Calculated properties

Within RPBE, S substituting for Co at the coincidence interface of Si-terminated CoSi$_2$(111) with N-terminated WC-type TaN(0001) (1 solute per 0.86 nm², 7:12 surface unit cell match, twist angle 10.9°, TaN strain -2.2% and -2.2%) (remark: not checked against measurements; an idealized interface, with no sites tried inside the TaN; a lower structure may exist; the clean interface may be only metastable) is found to have a solute binding energy at the most stable site relative to a substitutional site in bulk CoSi$_2$, negative if bound of -0.90 eV. Mn substituting for Co at the coincidence interface of Si-terminated CoSi2(111) with Ru(0001) (one solute atom per 0.86 nm², matched at 7:13 surface cells, rotated by 5.2°, Ru strained by 2% and 2%) was studied in r²SCAN (remark: not checked against measurements; an idealized interface, with no sites tried inside the Ru), where its solute binding energy at the most stable site relative to a substitutional site in bulk CoSi$_2$, negative if bound equals -1.07 eV. Cu substituting for Si at the coincidence interface of Si-terminated CoSi2(111) with Ti(0001) (substituting on the most compressed Si site, one solute atom per 0.86 nm², matched at 7:12 surface cells, rotated by 10.9°, Ti strained by -2.2% and -2.2%) was studied in r²SCAN (remark: not checked against measurements; an idealized interface, with no sites tried inside the Ti; the partner has distorted; the host has moments that may be an artifact; the interface was relaxed in a higher electronic state), where its energy of the segregated solute minus that of the solute on a substitutional site in bulk CoSi$_2$ equals -0.31 eV. Within PBEsol, Ni on a Si site at the Σ5 (310)[001] symmetric tilt grain boundary of CaF2-type CoSi$_2$ (areal solute density 1/0.89 nm⁻²) (remark: not checked against measurements) is found to have a solute binding energy at the most stable site relative to a substitutional site in bulk CoSi$_2$, negative if bound of -1.44 eV.